Simulation summary

Q: What does rev-vdW-DF2 give for MoF2 adsorbed on Mo(321) (remark: some starts fell apart, so it may be short-lived)?
A: The shortest bond from adsorbate Mo to surface Mo is 2.49 Å, the shortest bond from adsorbate F to surface Mo is 2.15 Å and the longest Mo-F bond length within the adsorbate is 2.07 Å.